{"formula": "tetragonal Al3Zr", "case": "Sn substitutional on Al (site 1 of 3), 1-in-30 replacement", "xc": "r2SCAN", "near-Fermi-level density of states (DOS, window half-width ≈ 0.4 eV) [states/eV per atom]": 0.257}
{"formula": "(11-20)-oriented AlInPSb surface", "sg": "R3m, No. 160", "case": "10.5 Å thick layer", "xc": "RPBE", "calculated electronic band gap [eV]": 0.36}
{"formula": "TiSi2O6", "sg": "C2, No. 5", "case": "Ag substitutional on Ti, 1-in-4 replacement", "xc": "PBEsol", "mean distance between the dopant and its 4 nearest neighbours [angstrom]": 1.959, "lattice volume change on a per-atom basis [%]": -1.273}
{"formula": "(11-20)-oriented In2CTe surface", "sg": "R3m, No. 160", "case": "3.9 Å thick layer", "xc": "PBEsol", "ionisation energy [eV]": 5.05}
{"formula": "Fe2Co3Ni3", "sg": "P-4m2", "case": "Li substituting for Ni (next to 4 Co, 4 Fe and 4 Ni), 16.7% Li", "xc": "r2SCAN", "near-Fermi-level density of states (DOS, window half-width ≈ 0.4 eV) [states/eV per atom]": 0.680, "degree of spin polarisation around E_F [%]": -61.30, "cell spin magnetic moment [μB]": 25.08, "maximum local spin moment [μB]": 3.003}
{"formula": "WMo3S4Se4", "sg": "P3m1", "case": "neutral S vacancy (site 3 of 4), 36-atom cell, from the pure elements", "xc": "MACE-MPA-0 (machine-learned potential)", "remark": "doubtful: it includes the strain energy of another functional's geometry", "energy of formation [eV]": 2.40}
{"formula": "LaYTaNbO8", "sg": "C2", "xc": "PBEsol", "electron band mass [m0]": 2.41}
{"formula": "Cd2MgS3", "sg": "I-4m2, No. 119", "case": "As substitutional on S (next to 4 Cd), 1-in-15 replacement", "xc": "PBE", "lattice parameter a [angstrom]": 4.140, "lattice constant c [angstrom]": 17.69, "mean distance between the dopant and its 4 nearest neighbours [angstrom]": 2.629, "lattice volume change on a per-atom basis [%]": 1.001}
{"formula": "(100)-oriented Al2GaInN4 surface", "sg": "I-4, No. 82", "case": "9.0 Å thick layer", "xc": "LDA", "E_surf [J/m^2]": 2.80}
{"formula": "(11-20)-oriented AlCuTe2 surface", "sg": "R-3m, No. 166", "case": "6.0 Å thick layer", "xc": "PBEsol", "remark": "doubtful: it includes the strain energy of another functional's geometry", "E_surf [J/m^2]": 0.64}
{"formula": "WSSe", "case": "Cr substituting for W in a sheet, 8.33% Cr", "xc": "PBEsol", "remark": "doubtful", "thickness between the outermost atoms [angstrom]": 3.254, "mean distance between the dopant and its 6 nearest neighbours [angstrom]": 2.374, "relative variation of the area per atom [%]": -0.544}
{"formula": "PbSe", "sg": "Cmcm, No. 63", "case": "Bi substitutional on Se, 1-in-12 replacement", "xc": "PBEsol", "remark": "doubtful: it includes the strain energy of another functional's geometry", "ΔE_sub [eV]": 1.94}
{"formula": "(001)-oriented GaAlP2 surface", "sg": "Pmmn, No. 59", "case": "7.2 Å thick layer", "xc": "LDA", "E_surf [J/m^2]": 0.71}
{"formula": "SnGe3S4", "case": "2D form", "xc": "revPBE", "mixing enthalpy ΔH_mix with respect to GeS and SnS in the same 2D structure [meV per atom]": 5.466}
{"formula": "Bi2ScSbTe6", "sg": "Cm, No. 8", "case": "neutral Bi self-interstitial, 30-atom cell, chemical potentials of the pure elements", "xc": "LDA", "remark": "doubtful: it includes the strain energy of another functional's geometry", "energy of formation [eV]": 1.86}
{"formula": "Ga2InAs3", "sg": "P1, No. 1", "case": "neutral Ga monovacancy (site 3 of 4), 24-atom cell, chemical potentials of the pure elements", "xc": "PBE", "remark": "doubtful: it includes the strain energy of another functional's geometry", "energy of formation [eV]": 2.32}
{"formula": "YCN", "sg": "C2/m, No. 12", "xc": "GLLB-SC", "calculated electronic band gap [eV]": 1.70}
{"formula": "Ca4In2N", "sg": "I41/amd", "case": "Se substituting for N, 1 in 4", "xc": "PET-OMAD-S (machine-learned potential)", "ΔE_sub [eV]": -0.14}
{"formula": "(11-20)-oriented η-Hf3N2 surface", "sg": "R-3m, No. 166", "case": "8.0 Å thick layer", "xc": "PBE", "near-Fermi-level density of states (DOS, window half-width ≈ 0.2 eV) [states/eV per atom]": 0.616}
{"formula": "Mo2W3N5", "sg": "Cm, No. 8", "xc": "PET-OMAD-S (machine-learned potential)", "G_Hill [GPa]": 118.3, "E_Hill [GPa]": 318.5, "ν (Hill average)": 0.346}
{"formula": "vacancy-ordered double perovskite Rb2SnBr6", "sg": "Fm-3m", "case": "(111) surface, 6.1 Å film", "xc": "r2SCAN", "E_surf [J/m^2]": 0.08}
{"formula": "ZnSiN2", "sg": "P3m1", "xc": "PET-MAD-S 1.6+D3(BJ) (machine-learned potential)", "E_form [eV per atom]": -0.73}
{"formula": "AlAg", "sg": "R-3m, No. 166", "case": "In substitutional on Ag, 1-in-16 replacement", "xc": "LDA", "remark": "doubtful: it includes the strain energy of another functional's geometry", "ΔE_sub [eV]": 0.55}
{"formula": "InGaSe2", "sg": "Pm", "case": "sheet, 2 layers", "xc": "LDA", "calculated minimum vertical band gap [eV]": 1.143}